At the DFT-r2SCAN level, BeSnF₄ [P2₁, no. 4] (remark: without LO-TO splitting) shows a top optical phonon of 850 cm-1.

At the DFT-HSE06 level, Na3YF6 [Pna21] shows a computed least direct gap of 8.50 eV.

At the phonons alone in r2SCAN, at 300 K level, La₃MgN [Pm-3m, no. 221] shows a mean free path of electrons at 300 K in r2SCAN of 3.5 nm.

At the DFT-r2SCAN level, ScWTcOs [P4/nmm, no. 129] shows a resistivity at 300 K of a square wire 8 nm wide in r2SCAN of 36.2 μΩ cm.

According to DFT-r2SCAN, K₅Na₂Se [P-3m1, no. 164] has an energy of formation of -0.4 eV/atom.

At the r2SCAN+rVV10 level, CoHf₂Te₂ [P6₃/mmc, no. 194] shows a net moment of 0.0 μB/atom.

At the DFT-r2SCAN level, Nb₃Re₃Si₂C [P-62m, no. 189] shows a density of 12.07 g/cm³, an energy above competing phases of 178 meV/atom, a cohesive energy of 6.90 eV/atom and a states at Fermi level of 0.58 per eV per atom.

According to DFT-r2SCAN, La₄PdTl₁₂ [Im-3m, no. 229] has a net moment of 0.0 μB/atom.

According to r2SCAN, from the optical spectrum, Mg₂AgAu [Fm-3m, no. 225] has a plasma energy of the free electrons of 8.35 eV.

According to DFT-PBEsol, SrSb₃ [Pm-3m, no. 221] has a density of 6.76 g/cm³ and a states at Fermi level of 0.43 per eV per atom.

According to PBEsol, for one domain at 0 K, Hf₃GeO₈ [I-42m, no. 121] has a size of the longitudinal piezoelectric coefficient d along c of 0.0 pC/N.

At the DFT-r2SCAN level, CaMgAg₂ [Fm-3m, no. 225] shows a share of sunlight that a flat surface absorbs of 13 %, a plasmonic quality −ε1/ε2 at 350 nm of 0.14, a reflectance at 350 nm of 27 %, a transmittance of daylight through a film 10 nm thick of 53 %, a contrast of the reflectance between polarisations at 350 nm of 0 points and a ratio of the second-greatest to the greatest of the three principal plasma energies of 1.

At the r2SCAN, of the electrons alone, at long wavelengths level, HoTiTaO₆ [Pna2₁, no. 33] shows a refractive index of 2.270 and a birefringence of 0.131.

At the r2SCAN+rVV10 level, Cs₂CdPb₄ [C2, no. 5] shows a net moment of 0.0 μB/atom.

According to constrained RPA (on PBEsol's bands without spin), TiOF [P4/mmm, no. 123] has a repulsion U in the frontier d bands by constrained RPA of 5.2 eV, a Hund's coupling J in the frontier d bands by constrained RPA of 0.44 eV, a ratio U/W of the frontier d bands by constrained RPA of 0.69 and a ratio of the cost of moving an electron between two ions to its orbitals' spread by hopping of 1.11.

According to DFT-r2SCAN, Ti₂W [P-3m1, no. 164] has a density of 9.47 g/cm³, an energy above competing phases of 46 meV/atom, a cohesive energy of 5.77 eV/atom and a states at Fermi level of 1.02 per eV per atom.